According to ωB97X-D3(BJ), gaseous Cu(OEt) (name: ethoxocopper) has a Hirshfeld charge on the Cu atom of 0.44 e and a Hirshfeld charge on the ethoxo ligand of -0.44 e.
According to ωB97X-D3(BJ), gaseous Cu(OtBu)⁺ (doublet, cation of: (tert-butoxo)copper) has a Hirshfeld charge on the Cu atom of 0.69 e, a Hirshfeld charge on the tert-butoxo ligand of 0.31 e, a Hirshfeld spin population on the Cu atom of 0.07 and a Hirshfeld spin population on the tert-butoxo ligand of 0.92.
According to ωB97X-D3(BJ), gaseous Cu(O2CH)⁺ (doublet, cation of: (formato)copper) has a Hirshfeld charge on the Cu atom of 0.96 e, a Hirshfeld charge on the formato ligand of 0.04 e, a Hirshfeld spin population on the Cu atom of 0.47 and a Hirshfeld spin population on the formato ligand of 0.53.
At the ωB97X-D3(BJ) level, gaseous Cu(acac)(SMe2)⁺ (doublet, cation of: (acetylacetonato)(dimethyl sulfide)copper) shows a Hirshfeld charge on the Cu atom of 0.65 e, a Hirshfeld charge on the acetylacetonato ligand of -0.04 e, a Hirshfeld charge on the dimethyl sulfide ligand of 0.38 e, a Hirshfeld spin population on the Cu atom of 0.62, a Hirshfeld spin population on the acetylacetonato ligand of 0.32 and a Hirshfeld spin population on the dimethyl sulfide ligand of 0.06.
According to ωB97X-D3(BJ), gaseous CuCp(py)⁺ (doublet, cation of: (cyclopentadienyl)(pyridine)copper) has a Hirshfeld charge on the Cu atom of 0.52 e, a Hirshfeld charge on the cyclopentadienyl ligand of 0.16 e, a Hirshfeld charge on the pyridine ligand of 0.32 e, a Hirshfeld spin population on the Cu atom of 0.33, a Hirshfeld spin population on the cyclopentadienyl ligand of 0.65 and a Hirshfeld spin population on the pyridine ligand of 0.02.
At the ωB97X-D3(BJ) level, gaseous Cu(NEtMe) (name: (ethylmethylamido)copper) shows a Hirshfeld charge on the Cu atom of 0.36 e and a Hirshfeld charge on the ethylmethylamido ligand of -0.36 e.
At the ωB97X-D3(BJ) level, gaseous Cu(CO)⁺ (singlet, cation of: carbonylcopper) shows a Hirshfeld charge on the Cu atom of 0.78 e and a Hirshfeld charge on the carbonyl ligand of 0.22 e.
According to ωB97X-D3(BJ), gaseous CuMe2 (name: dimethylcopper) has a Hirshfeld charge on the Cu atom of 0.44 e, a Hirshfeld charge on each methyl ligand of -0.22 e, a Hirshfeld spin population on the Cu atom of 0.44 and a Hirshfeld spin population on each methyl ligand of 0.28.
According to ωB97X-D3(BJ), gaseous CuCp(PF3)⁻ (doublet, anion of: (cyclopentadienyl)(trifluorophosphine)copper) has a Hirshfeld charge on the Cu atom of 0.31 e, a Hirshfeld charge on the cyclopentadienyl ligand of -0.62 e, a Hirshfeld charge on the trifluorophosphine ligand of -0.69 e, a Hirshfeld spin population on the Cu atom of 0.08, a Hirshfeld spin population on the cyclopentadienyl ligand of 0.01 and a Hirshfeld spin population on the trifluorophosphine ligand of 0.90.
According to ωB97X-D3(BJ), gaseous Cu(OH)(dmap) (name: (1-dimethylamino-2-propoxo)(hydroxo)copper) has a Hirshfeld charge on the Cu atom of 0.60 e, a Hirshfeld charge on the hydroxo ligand of -0.41 e, a Hirshfeld charge on the 1-dimethylamino-2-propoxo ligand of -0.19 e, a Hirshfeld spin population on the Cu atom of 0.69, a Hirshfeld spin population on the hydroxo ligand of 0.09 and a Hirshfeld spin population on the 1-dimethylamino-2-propoxo ligand of 0.22.
According to ωB97X-D3(BJ), gaseous Cu(allyl)2 (name: bis(allyl)copper) has a Hirshfeld charge on the Cu atom of 0.46 e, a Hirshfeld charge on each allyl ligand of -0.23 e, a Hirshfeld spin population on the Cu atom of 0.24, a lowest Hirshfeld spin population on one allyl ligand of 0.37 and a highest Hirshfeld spin population on one allyl ligand of 0.39.
At the ωB97X-D3(BJ) level, gaseous Cu(NH2)2 (name: diamidocopper) shows a Hirshfeld charge on the Cu atom of 0.47 e, a Hirshfeld charge on each amido ligand of -0.24 e, a Hirshfeld spin population on the Cu atom of 0.42 and a Hirshfeld spin population on each amido ligand of 0.29.
According to ωB97X-D3(BJ), gaseous Cu(allyl)2⁻ (singlet, rearranged, anion of: bis(allyl)copper) has a Hirshfeld charge on the Cu atom of 0.22 e.
At the ωB97X-D3(BJ) level, gaseous CuCp(thf)⁺ (doublet, cation of: (cyclopentadienyl)(tetrahydrofuran)copper) shows a Hirshfeld charge on the Cu atom of 0.53 e, a Hirshfeld charge on the cyclopentadienyl ligand of 0.18 e, a Hirshfeld charge on the tetrahydrofuran ligand of 0.29 e, a Hirshfeld spin population on the Cu atom of 0.31, a Hirshfeld spin population on the cyclopentadienyl ligand of 0.66 and a Hirshfeld spin population on the tetrahydrofuran ligand of 0.02.
According to ωB97X-D3(BJ), gaseous CuF2⁺ (triplet, cation of: copper difluoride) (remark: a ground state's spin is unsure) has a Hirshfeld charge on the Cu atom of 1.15 e, a least positive Hirshfeld charge on one F atom of -0.18 e, a most positive Hirshfeld charge on one F atom of 0.03 e, a Hirshfeld spin population on the Cu atom of 0.96, a lowest Hirshfeld spin population on one F atom of 0.36 and a highest Hirshfeld spin population on one F atom of 0.69.
At the ωB97X-D3(BJ) level, gaseous Cu(acac)2 (name: bis(acetylacetonato)copper) shows a Hirshfeld charge on the Cu atom of 0.65 e, a Hirshfeld charge on each acetylacetonato ligand of -0.32 e, a Hirshfeld spin population on the Cu atom of 0.70 and a Hirshfeld spin population on each acetylacetonato ligand of 0.15.
At the ωB97X-D3(BJ) level, gaseous CuCp(NCMe)⁻ (doublet, rearranged, anion of: (acetonitrile)(cyclopentadienyl)copper) shows a Hirshfeld charge on the Cu atom of 0.35 e and a Hirshfeld spin population on the Cu atom of 0.07.
According to ωB97X-D3(BJ), gaseous CuH2⁻ (singlet, anion of: copper dihydride) has a Hirshfeld charge on the Cu atom of -0.28 e and a Hirshfeld charge on each H atom of -0.36 e.
At the ωB97X-D3(BJ) level, gaseous Cu(N2)⁺ (singlet, cation of: (dinitrogen)copper) shows a Hirshfeld charge on the Cu atom of 0.81 e and a Hirshfeld charge on the dinitrogen ligand of 0.19 e.
At the ωB97X-D3(BJ) level, gaseous Cu(NH2)(acac)⁻ (singlet, anion of: (acetylacetonato)(amido)copper) shows a Hirshfeld charge on the Cu atom of 0.20 e, a Hirshfeld charge on the amido ligand of -0.52 e and a Hirshfeld charge on the acetylacetonato ligand of -0.69 e.
According to ωB97X-D3(BJ), gaseous CuHF⁻ (singlet, anion of: fluorohydridocopper) has a Hirshfeld charge on the Cu atom of -0.10 e, a Hirshfeld charge on the H atom of -0.33 e and a Hirshfeld charge on the F atom of -0.56 e.
At the ωB97X-D3(BJ) level, gaseous CuCl(PMe3)⁺ (doublet, cation of: chloro(trimethylphosphine)copper) shows a Hirshfeld charge on the Cu atom of 0.58 e, a Hirshfeld charge on the Cl atom of -0.22 e, a Hirshfeld charge on the trimethylphosphine ligand of 0.63 e, a Hirshfeld spin population on the Cu atom of 0.47, a Hirshfeld spin population on the Cl atom of 0.27 and a Hirshfeld spin population on the trimethylphosphine ligand of 0.26.
According to ωB97X-D3(BJ), gaseous Cu(PMe3)⁻ (singlet, in loosely held pieces, anion of: (trimethylphosphine)copper) has a Hirshfeld charge on the Cu atom of -0.82 e.
According to ωB97X-D3(BJ), gaseous Cu(acac)(N2)⁻ (doublet, anion of: (acetylacetonato)(dinitrogen)copper) (remark: the ion is at best metastable) has a Hirshfeld charge on the Cu atom of 0.29 e, a Hirshfeld charge on the acetylacetonato ligand of -0.64 e, a Hirshfeld charge on the dinitrogen ligand of -0.65 e, a Hirshfeld spin population on the Cu atom of 0.13, a Hirshfeld spin population on the acetylacetonato ligand of 0.02 and a Hirshfeld spin population on the dinitrogen ligand of 0.85.
According to ωB97X-D3(BJ), gaseous CuCp(OH)⁻ (singlet, rearranged, anion of: (cyclopentadienyl)(hydroxo)copper) has a Hirshfeld charge on the Cu atom of 0.28 e.
According to ωB97X-D3(BJ), gaseous Cu(acac)(NH3)⁻ (doublet, in loosely held pieces, anion of: (acetylacetonato)(ammine)copper) (remark: the ion is at best metastable) has a Hirshfeld charge on the Cu atom of -0.28 e and a Hirshfeld spin population on the Cu atom of 0.89.
At the ωB97X-D3(BJ) level, gaseous CuCl(SMe2) (name: chloro(dimethyl sulfide)copper) shows a Hirshfeld charge on the Cu atom of 0.24 e, a Hirshfeld charge on the Cl atom of -0.47 e and a Hirshfeld charge on the dimethyl sulfide ligand of 0.23 e.
At the ωB97X-D3(BJ) level, gaseous CuCp(py) (name: (cyclopentadienyl)(pyridine)copper) shows a Hirshfeld charge on the Cu atom of 0.32 e, a Hirshfeld charge on the cyclopentadienyl ligand of -0.49 e and a Hirshfeld charge on the pyridine ligand of 0.17 e.
According to ωB97X-D3(BJ), gaseous CuCl(PH3)⁻ (doublet, anion of: chloro(phosphine)copper) has a Hirshfeld charge on the Cu atom of -0.02 e, a Hirshfeld charge on the Cl atom of -0.56 e, a Hirshfeld charge on the phosphine ligand of -0.42 e, a Hirshfeld spin population on the Cu atom of 0.32, a Hirshfeld spin population on the Cl atom of 0.03 and a Hirshfeld spin population on the phosphine ligand of 0.65.
According to ωB97X-D3(BJ), gaseous CuH (name: copper monohydride) has a Hirshfeld charge on the Cu atom of 0.20 e and a Hirshfeld charge on the H atom of -0.20 e.
At the ωB97X-D3(BJ) level, gaseous Cu(NHMe) (name: (methylamido)copper) shows a Hirshfeld charge on the Cu atom of 0.36 e and a Hirshfeld charge on the methylamido ligand of -0.36 e.